DFT results

Ga₂Lu₂SiGe₃O₁₄ (C2/m) / r2SCAN / formation energy: -2.43 eV per atom